| Compound | Symmetry | Case | Theory | Remark | Energy of substitution [eV] |
|---|---|---|---|---|---|
| Ba3RhC3N3 | P6_3/m, no. 176 | B(C) defect, 1 out of 12 | r2SCAN+D3(BJ) | - | -0.30 |
| TaAs (tantalum arsenide) | I4_1md, no. 109 | Sb(Ta) defect, 1 out of 18 | optB86b-vdW | doubtful: it includes the strain energy of another functional's geometry | 3.99 |
| double perovskite Ba2ScSbO6 | - | Sn(Sb) defect, 1 out of 4 | optB86b-vdW | doubtful: it includes the strain energy of another functional's geometry | 1.30 |
| PbSnSSe | Cm, no. 8 | As(S) defect (site 1 of 2), 1 out of 9 | r2SCAN+rVV10 | doubtful | 1.14 |
| Cs3CdBr5 | I4/mcm | Zn substituting for Cd, 1 in 4 | DFT-HSE06 | - | -0.31 |
| Au3Cu | Pm-3m | Ag substituting for Au, 1 in 24 | DFT-r2SCAN | - | -0.02 |
| ordered Ga0.4Al0.6P0.8Sb0.2 | Imm2, no. 44 | As(P) defect (site 3 of 4), 1 out of 12 | DFT-PBEsol | - | 0.21 |
| MoSi2 (molybdenum silicide) | Pnma, no. 62 | Al(Si) defect (10-fold site), 1 out of 16 | DFT-r2SCAN | - | 0.43 |
| Hf2TlC MAX phase | - | In(Tl) defect, 1 out of 8 | DFT-HSE06 | - | -0.32 |
| Ba2AuO2Br | R-3m, no. 166 | S(Br) defect, 1 out of 4 | r2SCAN+D3(BJ)-ATM | - | 2.62 |
| ordered Mg0.625Zn0.375O | I4/mmm, no. 139 | Al(Mg) defect (site 2 of 2), 1 out of 10 | DFT-HSE06 | - | 1.78 |
| Cu2TlInS4 (copper thallium indium sulfide) | I-4, no. 82 | Cd(In) defect, 1 out of 4 | r2SCAN-L | - | 0.34 |
| V5S8 (vanadium sulfide) | C2/m, no. 12 | Cr(V) defect (site 3 of 3), 1 out of 10 | SevenNet-l3i5 (machine-learned potential) | - | 0.80 |
| SnSi11 (tin silicide) | Pm, no. 6 | As(Si) defect (site 6 of 11), 1 out of 22 | DFT-PBEsol | - | 0.27 |
| Ca-Ga compound Ca5Ga3 | Fmmm, no. 69 | Na(Ca) defect (4-fold site), 1 out of 20 | PET-MAD-S 1.6 (machine-learned potential) | - | 0.57 |
| Cu3NbS3Se | R3m, no. 160 | P(Se) defect, 1 out of 4 | DFT-HSE06 | - | 2.26 |
| Co2AlSi2 (cobalt aluminum silicide) | P-3m1, no. 164 | Sn(Co) defect, 1 out of 12 | MACE-MPA-0 (machine-learned potential) | - | 4.21 |
| AgInSe2 (silver indium selenide) | R-3m, no. 166 | Ru(Ag) defect, 1 out of 13 | DFT-HSE06 | doubtful: it includes the strain energy of another functional's geometry | 0.11 |
| In2Te5 (indium telluride) | P1, no. 1 | Si(In) defect (site 2 of 2), 1 out of 8 | SOGGA | doubtful: it includes the strain energy of another functional's geometry | 1.16 |
| ordered Mg0.75Hg0.25Se | P-43m, no. 215 | As(Se) defect, 1 out of 16 | r2SCAN+rVV10 | doubtful: it includes the strain energy of another functional's geometry | 2.83 |
| FeSi (iron silicide) | Pm-3m, no. 221 | Pb(Si) defect, 1 out of 16 | DFT-HSE06 | - | 5.89 |
| Ni-Au-Ag-In compound Ni5AuAgIn5 | Cm, no. 8 | Cu(Ni) defect (site 1 of 3), 1 out of 15 | PET-OMat-S (machine-learned potential) | - | 0.24 |
| La5Zn3 | P4/mmm | Ga substituting for Zn (site 1 of 2), 1 in 12 | BEEF-vdW | doubtful: it includes the strain energy of another functional's geometry | -0.38 |
| Bi2CuO4 (bismuth copper oxide) | P4/ncc, no. 130 | Zn(Bi) defect, 1 out of 8 | DFT-PBEsol | not the ground state; doubtful | 0.64 |
| Ag2CdSnSe4 (silver cadmium tin selenide) | Pm, no. 6 | In(Cd) defect, 1 out of 4 | vdW-DF2 | doubtful: it includes the strain energy of another functional's geometry | -0.41 |
| Au-Cu compound AuCu | P-3m1, no. 164 | Ag(Cu) defect, 1 out of 18 | SevenNet-l3i5 (machine-learned potential) | - | -0.01 |
| L12 Ni3Al | - | Ge(Ni) defect, 1 out of 24 | DFT-r2SCAN | - | -0.26 |
| La3CrAlS7 | P63 | As substituting for S (site 1 of 3), 1 in 14 | MACE-MPA-0 (machine-learned potential) | - | 2.18 |
| ordered Hf0.25Ti0.75As0.5P0.5 | P3m1, no. 156 | Se(P) defect (next to 6 Ti), 1 out of 8 | r2SCAN-L | doubtful: it includes the strain energy of another functional's geometry | 0.48 |
| W-Al compound WAl5 | P6_322, no. 182 | Ru(W) defect, 1 out of 6 | DFT-r2SCAN | - | -0.79 |
| Ru2B3 (ruthenium boride) | P6_3/mmc, no. 194 | F(B) defect (6-fold site), 1 out of 24 | PET-MAD-S 1.6 (machine-learned potential) | - | 1.00 |
| Sn2PtS6 (tin platinum sulfide) | C2/m, no. 12 | Br(S) defect (next to 1 Pt and 2 Sn), 1 out of 18 | r2SCAN+D3(BJ) | - | 0.56 |